DFT results

| Formula | System | Functional | Remark | Quadrupole coupling C_Q of ⁷¹Ga [MHz] | Field-gradient asymmetry η |
|---|---|---|---|---|---|
| amorphous InGaZnO4 of low density (5.53 g/cm³) | Ga atom (bonded to 4 O; 3.77 Å from the defect) at an O vacancy (charge +2; the missing O was bonded to 1 In, 1 Ga and 1 Zn; nearest metals Ga at 2.0 Å, Zn at 2.1 Å, In at 2.3 Å, Ga at 2.6 Å and Ga at 3.3 Å) | r2SCAN meta-GGA | such values missed their lab check; a learned potential made the glass; includes a lasting rearrangement of the glass | -16.6 | 0.04 |